First-principles data

compound & symmetry & system & functional & remark & result \\
\hline
Fe3B4 & Immm & (010) surface plane, 5.9 Å film & HSE06 hybrid DFT & - & calculated Eg 0.00 eV \\
Mg2Sc3Ni2 & - & (110) film, about 11 Å thick (on the ordered crystal's own axes), with Cd for the outermost Mg & r2SCAN meta-GGA & doubtful & E_vac − EF 3.82 eV \\
Zr3NbCu2 & P4/mmm & (110) surface plane, 9.3 Å film & DFT (PBEsol) & - & near-Fermi-level density of states (DOS, window half-width ≈ 0.2 eV) 1.297 states/eV per atom \\
Ta7Mo & P2/m & W-for-Ta substitution (site 2 of 4), 1 in 28 & DFT (PBEsol) & - & energy of substitution -0.14 eV \\
HfPd9Zn2 & P4/mmm & In substituting for Pd (site 2 of 4), 1 in 36 & DFT (PBEsol) & - & near-Fermi-level density of states (DOS, window half-width ≈ 0.4 eV) 0.730 states/eV per atom \\
Ti4PtZn & - & slab model of the (101) surface, about 9 Å thick & DFT-LDA & - & calculated Eg 0.00 eV \\
Ca3Au9Sn2 & C2/m & Sc-for-Ca substitution (18-fold site), 1 in 6 & DFT (PBEsol) & - & near-Fermi-level density of states (DOS, window half-width ≈ 0.4 eV) 0.397 states/eV per atom \\
Mg3Pd2Ag3 & P-62m & (10-10) surface plane, 18.8 Å film & DFT (PBEsol) & - & near-Fermi-level density of states (DOS, window half-width ≈ 0.2 eV) 0.324 states/eV per atom \\